DFT results

At the r2SCAN meta-GGA level, monoclinic B1 N3 Ti4 in C2/m, no. 12 shows a net magnetic moment of 0.0 μB/atom. According to r2SCAN meta-GGA, Sr5Zn6As8 in C2/m has a net magnetic moment of 0.0 μB/atom. At the r2SCAN+U level, tetragonal Co1 Na2 O7 P2 in P-421m, no. 113 shows a net magnetic moment of 0.0 μB/atom. According to DFT-LDA, monoclinic Ca1 Y5 in Cm, no. 8 has a net magnetic moment of 0.0 μB/atom. At the r2SCAN meta-GGA level, Zr2Ni3As3 in Pnma shows a net magnetic moment of 0.0 μB/atom. At the r2SCANh level, CdZn11Mo12O48 in C2 shows a net magnetic moment of 0.0 μB/atom. At the r2SCAN meta-GGA level, monoclinic C16 Si15 W1 in Cm, no. 8 shows a net magnetic moment of 0.0 μB/atom. According to HSE06 hybrid DFT, hexagonal Ga1 O3 Sc1 in P63cm, no. 185 has a net magnetic moment of 0.0 μB/atom. At the r2SCAN meta-GGA level, ZrTi2N4 in Pnma shows a net magnetic moment of 0.0 μB/atom. At the r2SCAN+rVV10 level, orthorhombic La2 Rh3 Si5 in Ibam, no. 72 shows a net magnetic moment of 0.0 μB/atom. According to r2SCAN meta-GGA, rhombohedral B36 Rh1 Sc8 Ti9 in R-3m, no. 166 has a net magnetic moment of 0.0 μB/atom. At the r2SCAN0 level, monoclinic Ca23 Ge1 Hf4 O32 in Cm, no. 8 shows a net magnetic moment of 0.0 μB/atom. At the r2SCAN+rVV10 level, cubic Ba3 O12 Ta4 in Im-3m, no. 229 shows a net magnetic moment of 0.0 μB/atom. According to r2SCAN meta-GGA, tetragonal Al5 Li2 Mg1 in I4/mmm, no. 139 has a net magnetic moment of 0.0 μB/atom. According to r2SCAN meta-GGA, orthorhombic Ni2 W1 in Immm, no. 71 has a net magnetic moment of 0.0 μB/atom. At the r2SCAN+rVV10 level, tetragonal As4 Cd1 Si2 Zn1 in I-4, no. 82 shows a net magnetic moment of 0.0 μB/atom. At the r2SCAN meta-GGA level, cubic Nd63 W1 in Fm-3m, no. 225 (remark: 4f moments left out; the magnetic order is undecided) shows a net magnetic moment of 0.0 μB/atom. At the r2SCAN meta-GGA level, orthorhombic P2 Zn1 in Imm2, no. 44 shows a net magnetic moment of 0.0 μB/atom. According to r2SCAN meta-GGA, rhombohedral Ba3 Cr1 In1 O6 in R-3c, no. 167 has a net magnetic moment of 0.0 μB/atom. At the r2SCAN meta-GGA level, orthorhombic Ca2 Pt2 Sb1 in Immm, no. 71 shows a net magnetic moment of 0.0 μB/atom. According to r2SCAN+rVV10, monoclinic Mo2 S3 in P21/m, no. 11 (remark: the magnetic order is undecided) has a net magnetic moment of 0.0 μB/atom. At the r2SCAN meta-GGA level, cubic Ga2 O1 Ti3 in P4132, no. 213 shows a net magnetic moment of 0.0 μB/atom. According to r2SCAN meta-GGA, orthorhombic Au2 O3 in Fdd2, no. 43 has a net magnetic moment of 0.0 μB/atom. At the r2SCAN meta-GGA level, cubic Nb1 Os1 Ta2 in Fm-3m, no. 225 shows a net magnetic moment of 0.0 μB/atom. According to r2SCAN meta-GGA, cubic Au1 F1 in Fm-3m, no. 225 has a net magnetic moment of 0.0 μB/atom. According to r2SCAN+rVV10, tetragonal Cd2 Pr1 Sb1 in P4/mmm, no. 123 (remark: 4f moments left out) has a net magnetic moment of 0.0 μB/atom. At the r2SCAN meta-GGA level, CaAl2O4 in Pna21 shows a net magnetic moment of 0.0 μB/atom. According to r2SCAN meta-GGA, monoclinic Ge1 Rh4 Sb3 in Pm, no. 6 has a net magnetic moment of 0.0 μB/atom. At the r2SCAN meta-GGA level, trigonal Cd2 Li7 in P-3m1, no. 164 shows a net magnetic moment of 0.0 μB/atom. According to r2SCAN+rVV10, Ca2Zn6Al in P-3m1 has a net magnetic moment of 0.0 μB/atom. At the HSEsol level, rock-salt MgTe shows a net magnetic moment of 0.0 μB/atom. At the r2SCAN+rVV10 level, hexagonal Al1 C2 Ti3 in P63/mmc, no. 194 shows a net magnetic moment of 0.0 μB/atom.